Computed values

- Ruddlesden-Popper Sr3Ti2O7 with 2 La for Sr and 2 Na for Sr in 2 formula units, lowest arrangement found, stress-free, space group Cc, the ideal Ruddlesden-Popper cell's axes a ≤ b, single domain at 0 K and fixed strain: r²SCAN+rVV10 with PBEsol's Born charges and ε∞ (remark: this method missed its lab check; the cell is polar, so this may be a frozen ferroelectric's response; its force constants are noisier than usual) polarization induced by 1 MV/cm (along a, in the softer sense) 6.43 μC/cm², energy density stored at 1 MV/cm (along a, in the softer sense) 3.08 J/cm³